Calculated properties

Formula & Method & Remark & Reaction enthalpy at 298 K [kJ/mol] \\
\hline
gas-phase reaction Hf(NHMe)(NMe2)3 → HfH(NMe2)3 + HN=CH2 & ωB97M(2)//PBE0-D3(BJ) & not checked against measurements & 197.6 \\